Q: What does LDA+U give for Li₃CuO₃ [P4₂/mnm]?
A: The volume is 9.3 Å³/atom.

Q: What does PBE give for Nd2Zn3Tl3 [Pmmm] (+0.8% biaxial strain in the (010) plane)?
A: The magnetic moment is 0.94 μB/atom.